Simulation summary

[PBEsol+SOC] SbCoF6 (R-3, rhombohedral): net magnetic moment μ = 0.34 Bohr magnetons per atom
[BEEF-vdW] Ta2CrRh9 (P-3m1): net magnetic moment μ = 0.13 Bohr magnetons per atom
[PBEsol] L12 FePd3 (Pm-3m), at 10 GPa: net magnetic moment μ = 1.08 Bohr magnetons per atom [expt.: FePd3 (Cu3Au type, Pm-3m) at ambient pressure: saturation moment per atom 1.06 μB (300 K)]
[HSE06] Ni6CoSb (P-6m2): net magnetic moment μ = 0.69 Bohr magnetons per atom
[optB88-vdW] Co2ZnSn (Fm-3m, cubic): net magnetic moment μ = 0.10 Bohr magnetons per atom
[LAK] MnSnN2 (I-42d), on the lattice of ZnSnN2: net magnetic moment μ = 1.25 Bohr magnetons per atom
[PBEsol+SOC] CoNiAgIr (Pmm2, orthorhombic), on the lattice of CoNiAgCu: net magnetic moment μ = 0.63 Bohr magnetons per atom
[r2SCAN+rVV10] Mn2Ge (P6_3/mmc, hexagonal), -0.5% biaxial strain in the (0001) plane: net magnetic moment μ = 2.10 Bohr magnetons per atom
[HSEsol] PtMn (P4/mmm, tetragonal), +2.25% biaxial strain in the (110) plane: net magnetic moment μ = 0.00 Bohr magnetons per atom
[r2SCAN] TaV2MoO6 (R3) (remark: doubtful): net magnetic moment μ = 0.30 Bohr magnetons per atom
[LDA] YNiMnZn (R3m, rhombohedral): net magnetic moment μ = 0.81 Bohr magnetons per atom
[AM05] TiNbO4 (I-4m2, tetragonal), +2% uniaxial strain along [001]: net magnetic moment μ = 0.11 Bohr magnetons per atom